Computed values

HSE predicts that TaTiMoRh (P4mm, #99) has a DOS near E$_{F}$ (about ±0.2 eV) of 0.303 states/eV per atom and a Fermi-surface average of v$_{F}$ of 3.307 10⁵ m/s.
r²SCAN predicts that TiRuPt (P6$_{3}$/mmc, #194) has a (ρλ)_c of 9.873 10⁻¹⁶ Ω m².
r²SCAN gives YCuAl (C2/m, #12) a ⟨d⟩ from the Al site to its 4 NNs of 2.604 Å.
rVV10 gives InAl2S3 (C2/m) a lowest zone-center optical phonon frequency (negative if imaginary) of 56.65 1/cm.
r²SCAN gives Cd2SnPbGe2P2As2 (P1) (+1.6% biaxial strain in the (100) plane) a lowest zone-center optical phonon frequency (negative if imaginary) of 37.58 1/cm.
vdW-DF2 gives FeRh$_{2}$In (P4/mmm, #123) (9 GPa) a DOS near E$_{F}$ (about ±0.2 eV) of 0.780 states/eV per atom, a Fermi-surface average of v$_{F}$ of 2.485 10⁵ m/s, a spin polarisation near the Fermi level of -66.93 % and a max. atomic spin moment m$_{s}$ of 3.182 μ_B.
r²SCAN gives Mg$_{2}$HfZr$_{3}$In$_{6}$ (I4mm, #107) a DOS near E$_{F}$ (about ±0.4 eV) of 0.491 states/eV per atom.
GW (G0W0@HSE06) predicts that InSeH (P1, #1) has a theoretical minimum direct band gap of 2.658 eV.
HSE gives Y$_{3}$CuZrS$_{7}$ (P6$_{3}$mc, #186) an E$_{f}$ of -1.90 eV atom⁻¹.
RPA@r2SCAN predicts that MgHgS$_{2}$ (P3m1, #156) has an E − E(P$\bar{4}$m2) of -1.14 meV atom⁻¹.
optB86b-vdW predicts that Mg$_{2}$Hg$_{4}$Se$_{3}$S$_{3}$ (P1, #1) (remark: doubtful: it includes the strain energy of another functional's geometry) has an E$_{f}$ of -0.57 eV atom⁻¹.
mBEEF gives V4Ir6AlIn (I4/mmm) an E$_{f}$ of -0.56 eV atom⁻¹.